DFT results

- BiFeO6Sr2 (space group C2/m): r²SCAN+U incompressibility 146 GPa
- chalcopyrite As2BeSi (space group I-42d): r²SCAN+rVV10 modulus of rigidity 64 GPa, modulus of elasticity 154 GPa
- Mn3FeAl4 (space group P4/mmm): r²SCAN volume 13.6 Å3/atom
- AlTiSe3 (space group P21/m): r²SCAN+rVV10 volume 22.9 Å3/atom
- phosphorus pentasulfide (P4S10) (space group R3): HSE06+D3 (remark: with a line 93% as strong at 710 cm⁻¹) ν of the strongest IR band at the HSE06 level 546 cm-1
- AsHgNa (111) (space group Fddd): r²SCAN+rVV10 γ_surf 0.48 J m⁻²
- Cr5HfNb6Se18 (space group P-31m): r²SCAN volume 20.6 Å3/atom
- Al3Mn2Ni4 (110) (space group I4/mmm): r²SCAN γ_surf 1.72 J m⁻²
- CrMoPtRh5 (space group Amm2): r²SCAN volume 14.0 Å3/atom
- CrO5Si2 (space group C2/m): r²SCAN+U+rVV10 calculated density 2.69 g/cm³, energy above the convex hull of competing phases 85 meV atom⁻¹
- potassium cyanide (KCN) (space group P4/mmm): DD-RSH-CAM computed VBM–CBM gap 5.75 eV
- B3Ru (space group P-3m1): r²SCAN magnetization M 0.00 μ_B/atom
- CuRu2OI6 (space group P-1): r²SCAN+rVV10 site magnetic moment (max.) 0.62 Bohr magnetons, saturation magnetisation μ_0M_s 0.01 T, magnitude of the spin polarisation of the Fermi-level density of states 36 %
- B3HO5 (101) (space group P21): r²SCAN γ_surf 0.46 J m⁻²
- CoFe8Rh6Ru (space group Pm-3m): r²SCAN volume 13.2 Å3/atom
- W3Sn2 (space group Pmmn): r²SCAN volume 20.7 Å3/atom
- CoNbY (space group P4/nmm): r²SCAN calculated density 7.04 g/cm³, energy above the convex hull of competing phases 35 meV atom⁻¹, cohesive energy per atom 5.14 eV atom⁻¹, DOS at EF 0.79 per eV per atom
- B3S6Sc (space group P2/m): r²SCAN+rVV10 calculated density 2.60 g/cm³, energy above the convex hull of competing phases 165 meV atom⁻¹, cohesive energy per atom 4.91 eV atom⁻¹
- FeN6P3 (space group P42/nmc): r²SCAN+rVV10 magnetization M 0.00 μ_B/atom
- Be2C2SSc2 (space group R-3m): r²SCAN computed VBM–CBM gap 0.64 eV
- MnCoB (space group Pnma): r²SCAN volume 9.5 Å3/atom
- Na2ZnSnO4 (space group I-42m): r²SCAN E_form -1.69 eV atom⁻¹
- O6SiSn2 (space group P6322): r²SCAN+rVV10 volume 10.6 Å3/atom
- B5C2N5 (space group P3m1), (01-18) surface: r²SCAN (remark: may be polar) γ_surf 3.24 J m⁻²